Calculated properties

With vdW-DF3-opt2, we obtain for ordered Ta0.5Nb1.5Se (P4mm) ((001) biaxial strain, ε = -1.5%) a density of states within about 0.2 eV of the Fermi level of 0.720 states/eV per atom, an energy relative to the unstrained cell of 9.526 meV/atom and a mean in-plane stress, positive in tension of -4.907 GPa.
With HSE06, we obtain for ZnPtAl5 (P4/mmm) (at the lattice parameters of MgPtAl5) a calculated band gap of 0.0 eV.
With PBEsol, we obtain for Rh10SnPb (C2/m) (uniaxial [100] strain of +2%, laterally clamped) a lowest optical phonon at the zone centre (negative if imaginary) of 75.00 cm⁻¹.
Calculations on In3NSb2 (P3m1) with PET-MAD-S 1.6 (machine-learned potential) (remark: without LO-TO splitting) yield a highest zone-center phonon of 513 cm⁻¹.
Calculations on Be4CdTe5 (I-4m2) ([001] axis strained uniaxially by +0.8%) with HISS yield a calculated smallest direct gap of 2.765 eV, an energy relative to the unstrained cell of 0.360 meV/atom and a uniaxial stress, positive in tension of 0.596 GPa.
Calculations on YMoN3 (Ama2) with PBEsol (remark: without LO-TO splitting) yield a highest zone-center phonon of 915 cm⁻¹.
With r2SCAN, we obtain for V6CoSe2 (P-62m) (at the lattice parameters of Ti6CoSe2) (remark: doubtful: two programs disagree under PBEsol) a largest spin moment on one atom of 1.922 μB.
Calculations on Rb2CaThO4 (P2/m) with r2SCAN yield a density of 5.707 g/cm³, a mean distance to the nearest neighbour of 2.487 Å, a lattice constant a of 6.174 Å, a lattice constant b of 3.662 Å, a lattice constant c of 6.846 Å and a β of the conventional cell of 107.6 °.